SeTe (C2/m), +2% biaxial strain in the (001) plane
functional: rev-vdW-DF2
density of states within about 0.2 eV of the Fermi level: 0.368 states/eV per atom
mean Fermi velocity: 7.347 10⁵ m/s
energy relative to the unstrained cell: 3.559 meV/atom
mean in-plane stress, positive in tension: 0.927 GPa

Y3TiO6 (R3, rhombohedral)
functional: PBEsol+U
magnetic moment: 0.10 μB per atom